DFT results

With r2SCAN, we obtain for interstitial Ar in zinc-blende GaAs [F-43m] (in the lowest form on its migration path) (remark: this method missed its lab check) an isotropic principal value of the elastic dipole (positive if it expands the crystal) (charge 0) of 13.0 eV.
Calculations on Cr on the Zn site in sphalerite (ZnS) (in its lowest form at each charge) with DD-r2SCAN (remark: not checked against measurements) yield an isotropic principal value of the elastic dipole (positive if it expands the crystal) (charge -1, Fermi level at the valence band top) of 2.0 eV.
Calculations on Ag on the Ga site in zinc-blende GaP (in its lowest form at each charge) with HSE06 (remark: not checked against measurements) yield an isotropic principal value of the elastic dipole (positive if it expands the crystal) (charge -2, Fermi level at the valence band top) of 2.9 eV.
With DD-r2SCAN, we obtain for Cd on the In site in cubic InP [F-43m, cubic] (in its lowest form at each charge) an isotropic principal value of the elastic dipole (positive if it expands the crystal) (charge -1, Fermi level at the valence band top) of -0.2 eV.
Calculations on N on the Se site in zinc-blende ZnSe (in its lowest form at each charge) with HSE06 (remark: not checked against measurements) yield an isotropic principal value of the elastic dipole (positive if it expands the crystal) (charge -1, Fermi level at the valence band top) of -11.6 eV.